First-principles data

We ran LDA on CuPS (010) (Pnma) (7.1 Å thick) and found that its conduction band minimum below the vacuum level is 5.33 eV.
When zinc metasilicate (11$\bar{2}$0) (R3m) (9.4 Å thick) is calculated with r2SCAN, the conduction band minimum below the vacuum level is 3.74 eV.
We ran PBEsol on YAuO$_{2}$ (10$\bar{1}$0) (P6$_{3}$/mmc) (6.1 Å thick) and found that its conduction band minimum below the vacuum level is 2.85 eV.
We ran r2SCAN on the (110) surface of CdHgTe2 (I-42d) (13.8 Å film) and found that its conduction band minimum below the vacuum level is 4.26 eV.